DFT results

amorphous Ga-Zn oxide (Ga:Zn = 1:5), Zn atom (with a share of the trapped electrons; neighbours O at 1.97, 2.00 and 2.00 Å; nearest metal Zn at 2.35 Å; 4.81 Å from the defect) at interstitial H (charge -1; as a hydroxyl; nearest metals Zn at 2.4 Å, Zn at 2.5 Å, Zn at 2.6 Å, Zn at 2.6 Å and Zn at 2.8 Å)
functional: DFT (r2SCAN)
remark: a learned potential made the glass; it may ionize in a larger cell; metals trap two of the electrons, and in HSE06 such forms are almost never as stable as charge +1; includes a lasting rearrangement of the glass
additional s electron count in the atom's sphere compared with its defect-free value: 0.09

a-In–Ga–Zn–O with cation ratio In:Ga:Zn = 2:3:1, In atom (with a share of the trapped electrons; neighbours O at 2.08, 2.22, 2.25 and 2.56 Å; nearest metal Ga at 2.68 Å; 5.34 Å from the defect) at interstitial H (charge -1; as a hydroxyl; nearest metals Ga at 2.6 Å, Ga at 2.6 Å, Ga at 2.8 Å, Ga at 3.4 Å and Zn at 3.4 Å)
functional: DFT (r2SCAN)
remark: a learned potential made the glass; it may ionize in a larger cell; metals trap two of the electrons, and in HSE06 such forms are almost never as stable as charge +1
additional s electron count in the atom's sphere compared with its defect-free value: 0.17

amorphous In-Ga oxide (In:Ga = 2:1), Ga atom (with a share of the trapped electrons; neighbours O at 1.90, 2.00 and 2.06 Å; H at 1.79 Å; nearest metal In at 2.75 Å; 1.5 Å from the defect) at an O vacancy holding one H (charge -1; as H on metal; the missing O was bonded to 2 In and 1 Ga; nearest metals Ga at 1.5 Å, In at 2.0 Å, In at 2.6 Å, In at 3.2 Å and Ga at 3.2 Å)
functional: DFT (r2SCAN)
remark: a learned potential made the glass; it may ionize in a larger cell; metals trap two of the electrons, and in HSE06 such forms are almost never as stable as charge +1
additional s electron count in the atom's sphere compared with its defect-free value: 0.07